Simulation summary

## HfZr2SiC4 [P3m1], +1.5% biaxial strain in the (11-20) plane, other dimensions held
DFT (PBEsol) results
lowest optical phonon at the zone centre (negative if imaginary): 46.84 cm⁻¹

## cobalt aluminum germanide Co₄Al₃Ge [P4/mmm], -1% equibiaxial strain in (001)
DFT (PBEsol) results
strain normal to the (001) plane: 1.125 %

## tin platinum telluride Sn₂PtTe₆ [P3̄m1]
DFT (r2SCAN) results
remark: doubtful: it includes the strain energy of another functional's geometry
formation energy: -0.24 eV/atom

## CrMn₂Pd intermetallic [Fm3̄m]
PBEsol+DMFT results
largest lasting moment of a d shell in the paramagnet: 4.280 μB
largest instantaneous moment of a d shell: 4.377 μB